tetragonal La₂Ga₃Al₅ intermetallic [P4̄m2, tetragonal] by DFT (r2SCAN) -> distance between the nearest gallium and aluminum atoms 2.53 Å, minimum Ga–Ga interatomic distance 2.61 Å, minimum Al–Al interatomic distance 2.64 Å, distance between the nearest lanthanum and aluminum atoms 3.31 Å
triclinic C₁₃H₁₆N₄OS [P1̄, triclinic] by r2SCAN+rVV10 -> distance between the nearest carbon and sulfur atoms 1.68 Å
monoclinic ZrTi₂NiPd₃As₄ [Pm, monoclinic] by DFT (r2SCAN) -> distance between the nearest nickel and arsenic atoms 2.36 Å, distance between the nearest palladium and arsenic atoms 2.45 Å, distance between the nearest titanium and arsenic atoms 2.53 Å, distance between the nearest zirconium and arsenic atoms 2.71 Å
triclinic Mn₃Se₂S₂ [P1̄, triclinic] by DFT (r2SCAN) -> distance between the nearest manganese and sulfur atoms 2.35 Å, distance between the nearest manganese and selenium atoms 2.52 Å
tetragonal CrPd₁₂Al₃ intermetallic [P4/mmm, tetragonal] by DFT (r2SCAN) -> distance between the nearest palladium and aluminum atoms 2.71 Å, minimum Pd–Pd interatomic distance 2.72 Å, distance between the nearest chromium and palladium atoms 2.75 Å
monoclinic CuNiF₄ (copper nickel fluoride) [Pc, monoclinic] by r2SCAN+U -> distance between the nearest copper and fluorine atoms 1.87 Å, distance between the nearest nickel and fluorine atoms 1.99 Å
cubic La₃Mg₂Pd₆ intermetallic [Im3̄m, cubic] by DFT (r2SCAN) -> distance between the nearest magnesium and palladium atoms 2.73 Å, distance between the nearest lanthanum and palladium atoms 2.98 Å
orthorhombic HgZnS₂ (mercury zinc sulfide) [Pnma, orthorhombic] by r2SCAN+rVV10 -> distance between the nearest zinc and sulfur atoms 2.33 Å, distance between the nearest mercury and sulfur atoms 2.43 Å